Calculated properties

r2SCAN meta-GGA run on Ca5Cu2Au (I4/mcm, No. 140) finished: real part ε1 of the complex permittivity for 633 nm light = -10, imaginary part of the dielectric function at 633 nm = 9.1
r2SCAN meta-GGA run on Sc2IrIn8 (P4/mmm, No. 123) finished: real part ε1 of the complex permittivity for 633 nm light = -5.1, imaginary part of the dielectric function at 633 nm = 28
r2SCAN+rVV10 shifted to the HSE06 gap run on C11H8AgN5O3 (P-1) finished: n (λ = 589 nm, E at 43° to a) = 1.65, refractive index at 589 nm in a direction 40° from the b axis = 1.99, principal index of refraction at λ = 589 nm with vibration direction 42° from c = 2.11
r2SCAN+rVV10 run on Ba4RhO2 (Cmcm) finished: ε2^inter(0.5 eV) = 2.7, ε2^inter(0.75 eV) = 5.7, ε2^inter(1 eV) = 3.6, ε2^inter(1.25 eV) = 5.6, ε2^inter(1.5 eV) = 8.4, ε2^inter(2 eV) = 15
r2SCAN meta-GGA run on Sr2Au2Zn3 (C2/m, No. 12) finished: stiffness matrix element C46 = 2.6 GPa
r2SCAN meta-GGA run on CaPt2Al (P63/mmc) finished: 5d orbital population per Pt atom (occupied states) = 9.3, occupied Pt 5d band centre relative to EF = -3.23 eV, 3p orbital population per Al atom (occupied states) = 2.2, occupied Al 3p band centre relative to EF = -3.72 eV
r2SCAN+U+rVV10 run on MgFe2Cl8 (C2/m, No. 12) finished: net magnetization = 0.00 Bohr magnetons per atom
r2SCAN meta-GGA run on Ti3Nb4V2 (P-1, No. 2) finished: maximum local spin magnetic moment μ_spin within a sphere = 1.73 Bohr magnetons
r2SCAN meta-GGA run on Pd12Au6Al (R-3) finished: average QTAIM charge of Pd = -0.09 e, average QTAIM charge of Au = -0.11 e, average QTAIM charge of Al = 1.77 e
r2SCAN meta-GGA run on IrAl2 (Pnma, No. 62), 193Ir Mössbauer spectroscopy finished: Ir Mössbauer shift δ (w.r.t. Ir metal) = 0.39 mm/s
r2SCAN+U+rVV10 run on MnIn2Br4 (Fddd, No. 70) finished: formation energy per atom = -0.87 eV/atom
r2SCAN meta-GGA run on LaAu2GaAl (P4/nmm, No. 129) finished: rigidity modulus = 36.1 GPa, Young's modulus E = 96.7 GPa, lateral contraction ratio ν = 0.34, mass per unit volume = 10 g/cm³, bulk modulus under hydrostatic loading = 100 GPa, A^U = 0.41